{"compound": "Hf₂RhAu₃", "space_group": "P4mm", "method": "MS2", "V/N [Å^3/atom]": 17}